Calculated properties

crystal & functional & remark & upper-bound log10 k(p→∞) at 200 °C, with k in s⁻¹ & upper-bound log10 k(p→∞) at 300 °C, with k in s⁻¹ & upper-bound log10 k(p→∞) at 400 °C, with k in s⁻¹ \\
\hline
gas-phase reaction BiH2(iBu) → BiH2 + iBu & a collision-limit estimate on ωB97M-V//PBE0-D3(BJ) & not checked against measurements & -2.3 & 1.4 & 4.0 \\
the gas-phase reaction HfI4 → HfI3 + I & a collision-limit estimate on r²SCAN-D4//PBE0-D3(BJ) & not checked against measurements & -21.1 & -14.3 & -9.6 \\
gas-phase reaction MoCl5(NEt2) → MoCl5 + NEt2 & a collision-limit estimate on ωB97M(2)//PBE0-D3(BJ) & not checked against measurements & 3.1 & 6.0 & 8.0 \\
gas-phase reaction GeMe3I → GeMe2I + Me & a collision-limit estimate on ωB97M(2)//PBE0-D3(BJ) & not checked against measurements & -18.1 & -11.6 & -7.1 \\
gas-phase reaction Ti(nPr)4 → Ti(nPr)3 + nPr & a collision-limit estimate on PBE0-D3(BJ) & not checked against measurements & -7.0 & -2.2 & 1.1 \\
gas-phase reaction HfFCl3 → HfCl3 + F & a collision-limit estimate on r²SCAN-D4//PBE0-D3(BJ) & not checked against measurements & -55.8 & -43.1 & -34.3 \\
gas-phase reaction FeI3 → FeI2 + I & a collision-limit estimate on CCSD(T)//PBE0-D3(BJ) & not checked against measurements; a large T1 diagnostic & -0.4 & 2.5 & 4.4 \\
gas-phase reaction ZrCp(NH2)3 → ZrCp(NH2)2 + NH2 & a collision-limit estimate on ωB97M(2)//PBE0-D3(BJ) & not checked against measurements & -25.1 & -17.5 & -12.2 \\